First-principles data

## hexagonal CaBaAs2 (space group P-6m2, #187)
hybrid DFT (HSE06) results
remark: without LO-TO splitting
highest zone-center phonon: 230 cm⁻¹

## cubic Al2RuTi (space group F-43m, #216)
GW (G₀W₀@r2SCAN) results
calculated band gap: 0.59 eV

## TiZnIn2 (space group P4/mmm)
DFT-PBEsol results
volume: 18.1 Å³ per atom

## Al5AsSb4 (space group I-4), at 1.5 GPa
DFT (r2SCAN) results
lattice constant a: 9.534 Å
lattice constant c: 6.032 Å
density: 4.221 g/cm³
mean distance to the nearest neighbour: 2.555 Å
shortest distance from Sb to its first shell of neighbours: 2.644 Å
longest distance from Sb to its first shell of neighbours: 2.657 Å

## MgCdZn2S4 (space group P-42m), -1% biaxial strain in the (001) plane
DFT (r2SCAN) results
remark: without LO-TO splitting
highest zone-center phonon: 363 cm⁻¹

## rhombohedral AlPtIrTa (space group R3m, #160)
N12 results
remark: doubtful: it relaxed to a cell whose proportions differ from the given one's by over 8%
volume: 15.5 Å³ per atom

## tetragonal BiSeO (space group I4/mmm, #139)
MACE-MPA-0 (machine-learned potential) results
elastic constant C11: 118.2 GPa
elastic constant C12: 76.71 GPa
elastic constant C13: 48.31 GPa
elastic constant C33: 127.0 GPa
elastic constant C44: -1.77 GPa

## orthorhombic Pd2W (space group Immm, #71), (001) in-plane biaxial strain of +2%
HSEsol results
lowest optical phonon at the zone centre (negative if imaginary): 110.7 cm⁻¹